First-principles data

formula  symmetry  system  functional  remark  D(E) averaged from about 0.4 eV below to about 0.4 eV above E_F [states/eV per atom]
trigonal GeSi₇C₇Sn  P3m1  ε_[0001] = -1%, uniaxial  DFT (PBE)  -  0.129
monoclinic Ga₆SbBi₅  Cm  ε_[010] = -1.5%, uniaxial  rev-vdW-DF2  doubtful  0.103
SnGe  Pm  -  rSCAN  -  0.057
tetragonal Lu₂CoAl₈  P4/mmm  at a pressure of 12 GPa  r2SCAN meta-GGA  -  0.270